1. Ga2PSb (P3m1): PET-OMat-S (machine-learned potential) formation enthalpy -0.20 eV/atom
2. Pd₆MnNiS₈ (P2/m): MACE-MPA-0 (machine-learned potential) bulk elastic modulus 110 GPa
3. Hf₂VC₃ (P3̄m1), (101̄0) face, film 10.9 angstroms in thickness: DFT (LDA) work function 3.54 eV
4. dithallium triselenide (C2/c), (010) face, film 12.6 angstroms in thickness: DFT (PBEsol) valence band maximum below the vacuum level 4.61 eV
5. SnP₂O₆F₂ (P3̄), isolated sheet, 2 ML: HLE17 conduction band minimum below the vacuum level 5.74 eV
6. Mg₂Ir₅B₂As (P4/mbm), F_{B} defect, 1/12 substitution: PET-MAD-S 1.6 (machine-learned potential) substitutional energy 0.93 eV
7. Ga₅PAs₃Sb (Cm), (010) face, film 4.0 angstroms in thickness: hybrid DFT (HSE06) mean NN distance 2.384 Å, slab thickness between the outermost nuclei 3.227 Å, smallest interatomic separation 2.292 Å
8. In3GaPSb3 (R3m): MACE-MPA-0 (machine-learned potential) formation enthalpy -0.13 eV/atom